Simulation summary

Compound & Symmetry & Theory & G-modulus [GPa] & E [GPa] \\
\hline
Bi$_7$Zn$_{16}$InV$_8$O$_{48}$ & P1, #1 & r2SCAN & 34 & 91 \\
ScPd & Pm$\bar{3}$m, #221 & r2SCAN & 40 & 109 \\
LiBeN & P21/c & r2SCAN+rVV10 & 72 & 174 \\
RuSi31B16P16 & C2 & r2SCAN & 103 & 244 \\
CsK$_4$Bi$_4$ & C2/m, #12 & r2SCAN+rVV10 & 7 & 19 \\
CrSnSe3 & R-3 & r2SCAN+rVV10 & 18 & 48 \\
Co$_2$ZnGe$_2$ & P$\bar{3}$m1, #164 & r2SCAN & 68 & 180 \\
Sc2AsS & R-3m & r2SCAN+rVV10 & 67 & 165 \\
Sn$_3$GeO$_5$ & P2$_1$, #4 & r2SCAN & 27 & 66 \\
HfAl$_8$C$_7$ & R$\bar{3}$m, #166 & r2SCAN & 135 & 324 \\
KUBr6 & R-3 & r2SCAN+rVV10 & 4 & 12 \\
Zn$_3$Ga$_2$Se$_6$ & P3m1, #156 & r2SCAN+rVV10 & 21 & 57 \\